DFT results

Compound & Space group & Theory & Result \\
\hline
Fr2NaTlF6 & Fm-3m & mTASK & theoretical smallest direct gap 5.458 eV \\
tetragonal NbMoCu₂Al₄ & P-4m2, tetragonal & LDA & density of states within about 0.2 eV of the Fermi level 0.656 states/eV per atom \\